[DFT-r2SCAN] AsNiP (space group P2₁3): per-atom electron population of the occupied P(3p) states = 3.5, occupied P 3p band center relative to the Fermi level = -3.81 eV
[DFT-r2SCAN] CaHf₂N₆Zr₃ (space group C2/m): Ca 3d partial density of states at the Fermi level per eV per Ca atom = 0.10, Hf 5d partial density of states at the Fermi level per eV per Hf atom = 0.26, Zr 4d partial density of states at the Fermi level per eV per Zr atom = 0.45, N 2p partial density of states at the Fermi level per eV per N atom = 0.079
[DFT-HSE06] Ag₂DySe₄Tm (space group Cmm2) (remark: 4f levels left out): computed lowest direct bandgap = 1.83 eV
[DFT-r2SCAN] BaCs₂O₁₂Pu₃ (space group P-1): V/N = 18.1 Å^3/atom
[r2SCAN+U] MnO₈PbS₂ (space group P4₃2₁2): largest sphere-integrated spin magnetic moment = 4.30 μB, energy of the most stable non-altermagnetic spin configuration with respect to the most stable altermagnetic one = -2.1 meV per magnetic atom
[DFT-r2SCAN] Pt₅Sc₃ (space group Cmmm): elastic tensor component C44 = 30.9 GPa, elastic tensor component C55 = 42.2 GPa, elastic tensor component C66 = 98.6 GPa
[DFT-r2SCAN] Ba3Zn10In (space group Immm): electronic DOS at the Fermi energy = 0.40 per eV per atom
[r2SCAN+rVV10] Ce₂Se₆Tl₃U (space group C2/m): ΔEf = -1.45 eV atom⁻¹
[r2SCAN+rVV10] TcH₃C₂O₂Cl₂ (space group P-1): VB1–VB2 splitting in the spin channel of the VBM = 0.01 eV
[DFT-HSE06] BaGePdSn₂ (space group I4mm): computed bandgap = 0.00 eV
[DFT-r2SCAN] TiNiP (space group P-62m): net magnetization = 0.15 μ_B/atom
[DFT-r2SCAN] Y2Au7Al12 (space group P-3): bandwidth of hyperbolic dispersion = 0.00 eV, average interband ε₂ between 800 and 2500 nm = 39
[DFT-r2SCAN] Mg₂Rh₂Zn₃ (space group C2/m): electronic DOS at the Fermi energy = 0.26 per eV per atom
[r2SCAN+U] BCsFeO₁₁P₃ (space group Pnma): volume dependence of the magnetic moment, ∂ln m/∂ln V = 0.01, bulk modulus B = 89.3 GPa
[DFT-r2SCAN] As₂HfSi₂Ti (space group P4mm): total DOS at the Fermi energy calculated with SOC = 0.32 per eV per atom
[r2SCAN shifted to the HSE06 gap] CaCeH₆Re (space group F-43m): refractive index in the long-wavelength limit = 2.34, ε∞ = 5.48, RI at 589 nm = 2.46, Abbe coefficient = 11, E_onset (direct absorption, α = 1/μm) = 2.90 eV, computed absorption edge offset above Eg = 0.26 eV